First-principles data

crystal & symmetry & case & theory & remark & energy required to interchange two atoms on nearby lattice sites [eV] \\
\hline
wakefieldite (yttrium orthovanadate) & - & V–Y exchange defect, charge: 0 & DFT-r2SCAN & ends as another defect, in which an exchanged atom lies far from the site that it was given & 6.70 \\
titanium oxysulfate & C2/c & O–S exchange defect, charge: 0 & DFT-r2SCAN & ends as another defect, in which an exchanged atom lies far from the site that it was given & 8.62 \\